Crystal & Theory & Remark & ε$_s$ \\
\hline
amorphous Hf$_{0.44}$Al$_{0.3}$Ta$_{0.26}$O$_x$ & DFT (r2SCAN) & a learned potential made the glass & 15.984 \\
amorphous Ta$_{0.72}$Si$_{0.28}$O$_x$ & DFT (r2SCAN) & a learned potential made the glass & 12.363 \\
amorphous Ti$_{0.53}$Ta$_{0.3}$Al$_{0.17}$O$_x$ & DFT (r2SCAN) & a learned potential made the glass & 21.266 \\
amorphous B42Si40Al18 oxynitride with 48% N & DFT (r2SCAN) & a learned potential made the glass & 5.902 \\
amorphous Sn64Ga36 oxide & DFT (r2SCAN) & a learned potential made the glass & 13.761 \\
amorphous Al$_{0.78}$Ta$_{0.15}$La$_{0.07}$O$_x$ & DFT (r2SCAN) & a learned potential made the glass & 11.859 \\
amorphous La$_{0.54}$Ta$_{0.46}$O$_x$ & DFT (r2SCAN) & a learned potential made the glass & 21.093 \\
amorphous Al$_{0.65}$Nb$_{0.35}$O$_x$ & DFT (r2SCAN) & a learned potential made the glass & 13.074 \\